Simulation summary

At the PBEsol+D3(BJ) level, InAl2NP2 (space group I-4m2) (+2.25% shear strain between [100] and [001]) shows a calculated VBM–CBM gap of 0.23 eV.